Calculated properties

CuHg2AlS4 [I-42m] by PET-OMat-S+D3(BJ) (machine-learned potential) -> elastic modulus C44 28.44 GPa, ν_VRH 0.358, polycrystalline longitudinal elastic wave velocity vl 4.094 km s⁻¹, isotropic aggregate VS 1.926 km s⁻¹, Debye temperature derived from elastic moduli 231.6 K
GaRbPH [P6₃mc] by PET-OMAD-S+D3(BJ) (machine-learned potential) -> elastic modulus C44 31.12 GPa, ν_VRH 0.233, polycrystalline longitudinal elastic wave velocity vl 4.498 km s⁻¹, isotropic aggregate VS 2.655 km s⁻¹, Debye temperature derived from elastic moduli 322.3 K
ScYAs₂O₈ [I4̄m2] by MACE-MPA-0 (machine-learned potential) -> elastic modulus C44 62.93 GPa, ν_VRH 0.307, polycrystalline longitudinal elastic wave velocity vl 6.920 km s⁻¹, isotropic aggregate VS 3.654 km s⁻¹, Debye temperature derived from elastic moduli 518.1 K
InSnRbCl₆ [P312] by HISS -> elastic modulus C44 5.57 GPa, ν_VRH 0.409, polycrystalline longitudinal elastic wave velocity vl 2.441 km s⁻¹, isotropic aggregate VS 0.956 km s⁻¹, Debye temperature derived from elastic moduli 99.48 K
GaAlPN [P3m1] by PET-OMat-S (machine-learned potential) -> elastic modulus C44 42.76 GPa, ν_VRH 0.273, empirically predicted hardness HV 7.960 GPa, polycrystalline longitudinal elastic wave velocity vl 6.763 km s⁻¹, isotropic aggregate VS 3.778 km s⁻¹, Debye temperature derived from elastic moduli 497.7 K
Ca₂LiSbO [P4/mmm] by MACE-MPA-0 (machine-learned potential) -> elastic modulus C44 52.07 GPa, ν_VRH 0.189, polycrystalline longitudinal elastic wave velocity vl 5.629 km s⁻¹, isotropic aggregate VS 3.487 km s⁻¹, Debye temperature derived from elastic moduli 420.2 K
AsCrF6 [R-3] by PET-OMat-S (machine-learned potential) -> elastic modulus C44 39.48 GPa, ν_VRH 0.143, polycrystalline longitudinal elastic wave velocity vl 4.417 km s⁻¹, isotropic aggregate VS 2.850 km s⁻¹, Debye temperature derived from elastic moduli 380.9 K
ordered Cd₀.₄Zn₀.₆Se₀.₆Te₀.₄ [R3m] by DFT-PBEsol -> elastic modulus C44 17.23 GPa, ν_VRH 0.332, polycrystalline longitudinal elastic wave velocity vl 3.720 km s⁻¹, isotropic aggregate VS 1.867 km s⁻¹, Debye temperature derived from elastic moduli 208.3 K
ordered Ba₀.₅Sr₀.₅AuP [P3̄m1] by hybrid DFT (HSE06) -> elastic modulus C44 33.29 GPa, ν_VRH 0.245, polycrystalline longitudinal elastic wave velocity vl 3.916 km s⁻¹, isotropic aggregate VS 2.276 km s⁻¹, Debye temperature derived from elastic moduli 259.4 K
LaAgCdP2 [P3m1] by PET-OMAD-S (machine-learned potential) -> elastic modulus C44 23.16 GPa, ν_VRH 0.319, polycrystalline longitudinal elastic wave velocity vl 4.229 km s⁻¹, isotropic aggregate VS 2.178 km s⁻¹, Debye temperature derived from elastic moduli 261.1 K
WHfN [P31m] by MACE-MPA-0 (machine-learned potential) -> elastic modulus C44 61.87 GPa, ν_VRH 0.297, polycrystalline longitudinal elastic wave velocity vl 4.058 km s⁻¹, isotropic aggregate VS 2.182 km s⁻¹, Debye temperature derived from elastic moduli 303.2 K
La2PdNiSb2 [P-6m2] by PET-OMat-S (machine-learned potential) -> elastic modulus C44 34.75 GPa, ν_VRH 0.333, polycrystalline longitudinal elastic wave velocity vl 3.894 km s⁻¹, isotropic aggregate VS 1.947 km s⁻¹, Debye temperature derived from elastic moduli 223.0 K
CuNi₂Ru [P6̄m2] by PET-OMat-S (machine-learned potential) -> elastic modulus C44 70.06 GPa, ν_VRH 0.320, polycrystalline longitudinal elastic wave velocity vl 5.518 km s⁻¹, isotropic aggregate VS 2.838 km s⁻¹, Debye temperature derived from elastic moduli 413.8 K
Zr₃Mg [P6̄m2] by PET-OMat-S (machine-learned potential) -> elastic modulus C44 25.08 GPa, ν_VRH 0.320, polycrystalline longitudinal elastic wave velocity vl 4.513 km s⁻¹, isotropic aggregate VS 2.320 km s⁻¹, Debye temperature derived from elastic moduli 270.6 K
Zr4GeSi [I422] by PET-MAD-S 1.6 (machine-learned potential) -> elastic modulus C44 84.15 GPa, highest zone-center phonon frequency of the computed cell 301.7 cm-1, ν_VRH 0.241, polycrystalline longitudinal elastic wave velocity vl 5.617 km s⁻¹, isotropic aggregate VS 3.283 km s⁻¹, Debye temperature derived from elastic moduli 400.1 K
Zn₂IrAl [I4̄m2] by PET-OMat-S (machine-learned potential) -> elastic modulus C44 80.81 GPa, ν_VRH 0.325, polycrystalline longitudinal elastic wave velocity vl 4.707 km s⁻¹, isotropic aggregate VS 2.398 km s⁻¹, Debye temperature derived from elastic moduli 330.6 K